Calculated properties

| Crystal | Symmetry | Case | Theory | Remark | Result |
|---|---|---|---|---|---|
| m-Hf0.5Zr0.5O2 (-101) slab in vacuum (P21/c, 8 cation layers) | - | Hf planes alternating with Zr planes, NH3 coverage: 3 per 35 Å² cell on each face | r2SCAN+rVV10 | not checked against measurements | mean Bader charge of O bound to 3 cations (at the surface) -1.31 e; mean bond length of OH bound to 1 cation (at the surface) 2.04 Å; mean Bader charge of OH bound to 1 cation (at the surface) -0.70 e |
| TiSi | Pnma | (101) surface, outer planes as cut: Ti/Ti/TiSi/Si at depths of 0.0/0.4/1.4/1.8 Å, axes: 6.5 × 3.6 × 5.0 Å | optB88-vdW//rev-vdW-DF2 | not checked against measurements | surface energy (at mid-range chemical potentials) 2.98 J/m² |
| gaseous Sb(vinyl)3 | - | name: trivinylantimony | CCSD(T)//ωB97X-D3(BJ) | not checked against measurements | vertical ionization energy 8.50 eV; adiabatic ionization energy (the cation is rearranged) 6.81 eV |
| phosphosilicate glass with one P to eight Si (modelled as Si32P4O74) | - | reaction Si-O + H2O → Si-OH + H-O of one molecule with one Si-O bond, at one 1.6 Å bond picked as typical, with the attacked Si bonded to 4 O, and the leaving O to 2 Si at an angle of 161° to the bond | r2SCAN on r2SCAN+rVV10 geometries | barely checked against measurements; the glass is a bond-switching model; probably about 0.2 eV too low, to judge by coupled cluster on molecules | transition-state energy (relative to the free gas and the empty glass) 1.56 eV; activation barrier (from the molecule's lowest state beside the bond) 1.81 eV |
| atomic F adsorbed on GaN(0001), with H on three in four of the top Ga atoms | - | surface concentration 0.95E14 cm-2 | rev-vdW-DF2//r2SCAN+rVV10 | not checked against measurements; a self-trapped state could be lower; the gap nearly closes, so it's sensitive to the cell and method; the slab has an unscreened polarization field; at best metastable, as a reacted form is lower in r2SCAN+rVV10 | adsorption energy (negative if bound) -3.36 eV; adsorption energy (against half a free F2 molecule) -2.18 eV |
| Cl on O's site in amorphous In-Ga-Zn oxide (In:Ga:Zn = 1:3:6) | - | at an O site originally bonded to Ga at 1.83 Å, Zn at 2.04 Å, In at 2.13 Å | HSE06 (relaxed in HSE06) | a learned potential made the glass; not checked against measurements; one site in one model | transition level below conduction band (+1/-1) -0.47 eV |
| hydroxylated m-ZrO2(-111) surface (4.5 bridging OH/nm²) | - | reaction O-H* + Zr(NMe2)4 → O-Zr(NMe2)3* + HNMe2 (Zr(NMe2)4 = tetrakis(dimethylamido)zirconium) at a full inhibitor layer of bis(dimethylamino)dimethylsilane (bound by SiMe2(NMe2)2 + H* → SiC4H12N* + C2H7N; 2.3 per nm²), 1.33 nm² supercell, gas pressure 10 Pa | transition-state theory on HSE06-D3(BJ)//r2SCAN+rVV10 | not checked against measurements; from a constrained structure, not a true saddle; the final products' energy is unknown; the reference layer relaxed to a lower form; with estimated vibrations | log10 of the net rate per site in s⁻¹, ignoring competing reactions (150 °C) -63.9; log10 of the net rate per site in s⁻¹, ignoring competing reactions (250 °C) -53.3; log10 of the net rate per site in s⁻¹, ignoring competing reactions (350 °C) -46.1 |
| gas-phase dissociation InMe2(CH2SiMe3) → InMe2 + CH2SiMe3 | - | - | ωB97M-V//ωB97X-D3(BJ) | not checked against measurements | bond dissociation energy at 0 K 2.81 eV |
| 2H-WSe2 | P63/mmc, no. 194 | Ru interstitial | r2SCAN+rVV10 with HSE06 band edges | a lower state may be missing; such peaks were too low in GaN | emission peak if radiative (hole capture at charge -1) 0.82 eV |
| amorphous mixed oxide of indium, gallium and zinc in the atomic proportions 1:2:1 | - | O atom (bonded to 3 Ga; 2.49 Å from the defect) at interstitial H (charge -1; as a hydroxyl; nearest metals Ga at 2.5 Å, Ga at 2.6 Å, Ga at 2.9 Å, Ga at 3.0 Å and Zn at 3.2 Å) | r2SCAN | not checked against measurements; a learned potential made the glass; metals trap two of the electrons, and in HSE06 such forms are almost never as stable as charge +1; without the cell's charged background, about 0.2 eV higher per unit of positive charge; with the core hole its sign may differ | initial-state O 1s binding-energy shift (relative to its element's mean in the defect-free film) 0.40 eV; initial-state O 1s binding-energy shift (relative to the same atom without the defect) -0.26 eV |
| β-Si3N4(0001) with 6.0 OH/nm² and 6.0 NH/nm² | - | reaction O-H* + Hf(NMe2)4 → O-Hf(NMe2)3* + HNMe2 (Hf(NMe2)4 = tetrakis(dimethylamido)hafnium) at a full inhibitor layer of (dimethylamino)trimethylsilane (bound by SiMe3(NMe2) + H* → SiC3H9* + C2H7N; 2.0 per nm²), 1.50 nm² supercell, gas pressure 10 Pa | transition-state theory on ωB97M-V//r2SCAN+rVV10 | not checked against measurements; from a constrained structure, not a true saddle; the slab has a lower form; with estimated vibrations | Arrhenius activation energy of the reaction from the adsorbed state (250 °C) 0.99 eV; log10 of the rate constant of the reaction from the adsorbed state in s⁻¹ (250 °C) 2.9; log10 of the reverse rate constant in s⁻¹ (250 °C) 9.8; log10 of the reaction probability per collision (250 °C) -11.4 |
| monoclinic (P21/c) ZrO2 with Sr on 3.12% of the cation sites and compensating vacancies on 1.56% of the O sites | - | stress-free, one quasi-random Zr31SrO63 cell | HSE06 | - | mean static permittivity (at fixed strain) 19.5; lowest principal static permittivity (at fixed strain) 16.6; middle principal static permittivity (at fixed strain) 20.3; highest principal static permittivity (at fixed strain) 21.5 |
| Ge-substituted Hf0.25Zr0.75O2 (monoclinic, P21/c) with a Ge cation fraction of 6.25% | - | unstressed, disorder represented by a single Zr23Hf7Ge2O64 quasirandom cell | LDA | not checked against measurements | shortest edge of the pseudocubic cell 5.065 Å; middle edge of the pseudocubic cell 5.120 Å; longest edge of the pseudocubic cell 5.265 Å |
| ZrC | Fm-3m, no. 225 | mode I cleavage on (110), zirconium and carbon in the top layer of each fracture surface, split between planes spaced 1.67 Å apart | r2SCAN | - | rigid separation energy (at a rigid opening of 1.4 Å) 4.982 J/m²; rigid separation energy (at a rigid opening of 1.9 Å) 6.114 J/m²; rigid separation energy (at a rigid opening of 2.6 Å) 6.939 J/m²; rigid separation energy (at a rigid opening of 3.6 Å) 7.379 J/m²; rigid separation energy (rigidly separated, far apart) 7.558 J/m² |
| zinc blende BP | F-43m, no. 216 | substitutional In on the B site, neutral, defect concentration 1 × 10²⁰ cm⁻³ | HSE06 (partly with r2SCAN force constants) + T-matrix and Boltzmann transport | the same calculation in r2SCAN missed its lab check; from a small supercell, whose images affect the defect strongly | reduction of the lattice thermal conductivity at 300 K 73 %; added thermal resistivity at 300 K 5.0 m K/kW |
| clean TiN(100) | - | reaction [C4H9S]* + Ru(PhEt)(Et-chd) → [C4H9S]Ru(PhEt)* + Et-chd (Ru(PhEt)(Et-chd) = (1-ethyl-1,4-cyclohexadiene)(ethylbenzene)ruthenium) at a full inhibitor layer of butanethiol (bound by BuSH → C4H9S* + ½ H2; 5.6 per nm²), 1.78 nm² supercell, gas pressure 10 Pa | transition-state theory on rev-vdW-DF2//r2SCAN+rVV10 | not checked against measurements; from a constrained structure, not a true saddle; its electronic state is in doubt; the final products' energy is unknown; the reference layer relaxed to a lower form; with estimated vibrations | log10 of the net rate per site in s⁻¹, ignoring competing reactions (150 °C) -78.5; log10 of the net rate per site in s⁻¹, ignoring competing reactions (250 °C) -63.7; log10 of the net rate per site in s⁻¹, ignoring competing reactions (350 °C) -53.7 |
| interstitial F in amorphous In-Zn oxide (In:Zn = 5:1) | - | charge -1, as a fluoride ion, with F bonded to Zn at 2.01 Å, In at 2.14 Å | r2SCAN | a learned potential made the glass | highest harmonic wavenumber of the defect's atoms, with the host held 373 cm-1; Bader charge of that F -0.81 e |
| gas-phase ion-pair formation e⁻ + GaEtCl2 → GaCl2⁻ + C2H5⁺ + e⁻ | - | - | ωB97M-V//ωB97X-D3(BJ) | not checked against measurements | thermochemical threshold energy at 0 K 7.90 eV |
| neutral Be atom interacting with a neutral Y atom in vacuum | - | lowest state found, E(AB) − E(A) − E(B) | scalar-relativistic MP2 | not checked against measurements | interaction energy (2.2 Å apart) 0.637 eV; interaction energy (2.4 Å apart) 0.409 eV |
| lattice diffusion of Se in fcc Ag | - | - | PBEsol | the same calculation in r2SCAN missed its lab check | energy of the substitutional Se above the most stable state of Se there 0.00 eV; energy of the pair of substitutional Se and a vacancy on Ag sites above the most stable state of Se there 0.76 eV |
| Mg2Tl | P-62m | r2SCAN structure | r2SCAN | - | product ρλ of resistivity and mean free path (constant mean free path, along a) 19.9 ×10⁻¹⁶ Ω m²; product ρλ of resistivity and mean free path (constant mean free path, along c) 11.3 ×10⁻¹⁶ Ω m²; product ρλ of resistivity and mean free path (constant mean free path, from the conductivity's mean over directions) 15.9 ×10⁻¹⁶ Ω m² |
| Ru(EtCp)2 adsorbed on Ru(10-15) precovered with 1.2 (EtCp) per nm² | - | cell cross-section 1.69 nm^2 | rev-vdW-DF2 | an adsorbed state may be short-lived | shortest bond from adsorbate Ru to surface Ru 2.51 Å; shortest bond from adsorbate C to surface Ru 2.15 Å; longest C-C bond length within the adsorbate 1.54 Å; longest Ru-C bond length within the adsorbate 2.40 Å |
| wurtzite AlN with Sc on 41.7% of the cation sites | - | (0001) film at -3% biaxial strain, one quasi-random Al28Sc20N48 cell | r2SCAN+rVV10 | - | mean Bader charge of Al 2.49 e; mean Bader charge of Sc 1.86 e; mean Bader charge of N -2.23 e |
| LiNbO3-type LiTaO3 | - | Ar interstitial, Δμ_i = 0 for all elements, relative to the elemental phases | r2SCAN with HSE06 band edges | a lower state may be missing; the guest may have taken a host atom's site; not checked against measurements | formation energy with Fermi level in mid gap 4.83 eV; most stable charge with Fermi level in mid gap 0.00 e |
| a stack of α-In2Se3 (fourfold side down), α-In2Se3 (fourfold side up) and α-In2Se3 (fourfold side down) (bottom to top) in AbBcA BcAaB AbBcA stacking | - | sites lettered from the bottom, anions in capitals | LDA | not checked against measurements | mean electrostatic potential at layer 2's atoms minus layer 1's (from the bottom) 2.7 mV; mean electrostatic potential at layer 3's atoms minus layer 2's (from the bottom) -30.6 mV |
| the reaction SiH2N(CH3)2* → N(CH3)2* + SiH2* on Mo(110) | - | - | optB88-vdW//rev-vdW-DF2 | the same calculation in rev-vdW-DF2 missed its lab check | activation barrier from the adsorbed reactant 0.46 eV |
| ZrO2 (polar orthorhombic, No. 29) doped with Sc on 3.12% of cation sites and F on 1.56% of anion sites | - | unstressed, one Zr31ScO63F SQS, uniform polarization inversion, polar → tetragonal → reversed polar | r2SCAN+rVV10 | not checked against measurements | switching barrier 44.1 meV per formula unit; energy of the reversed state relative to the start, with the dopants left in place 3.9 meV per formula unit; spontaneous polarization (half the charge switched along c) 52.3 μC/cm² |
| Co impurity at the Σ5 (310)[001] symmetric tilt grain boundary in face-centered cubic Ir | - | 1 solute atom per 0.94 nm² | PBEsol | the same calculation in r2SCAN missed its lab check | segregation energy from a substitutional site in bulk Ir (negative if bound) (most stable site) -0.14 eV |
| gaseous PbI3 | - | name: lead triiodide | ωB97M-V//ωB97X-D3(BJ) | - | I 5p share of the orbital emptied by vertical ionization 65 %; Pb 6s share of the orbital emptied by vertical ionization 18 %; Pb 6p share of the orbital emptied by vertical ionization 15 %; root-mean-square radius of the orbital emptied by vertical ionization 2.7 Å |
| O-precovered W(110) (θ = 0.5 ML, threefold hollows, 2×1 structure) | - | inhibitor layer of (dimethylamino)trimethylsilane (bound by SiMe3(NMe2) → SiC3H9* + C2H6N*), simulation cell cross-section 1.70 nm² | RPBE//r2SCAN+rVV10 | r2SCAN+rVV10 missed its lab check on layers' densities and losses; sensitive to the site | saturation coverage (until sites run out or further molecules gain over 0.8 eV less than the first) 1.2 molecules per nm² |
| gas-phase reaction TaF4(NCO) → TaF4 + NCO | - | - | a collision-limit estimate on ωB97M-V//PBE0-D3(BJ) | not checked against measurements | log10 of an upper bound on the high-pressure rate constant in s⁻¹ (200 °C) -29.0; log10 of an upper bound on the high-pressure rate constant in s⁻¹ (300 °C) -20.6; log10 of an upper bound on the high-pressure rate constant in s⁻¹ (400 °C) -14.7 |
| gaseous MoCl(NCMe) | - | name: (acetonitrile)chloromolybdenum | PBE0-D3(BJ)//ωB97X-D3(BJ) | the doublet is spin-contaminated, so the true gap may differ much; a ground state's spin is unsure | electronic energy of the doublet relative to the sextet 0.60 eV |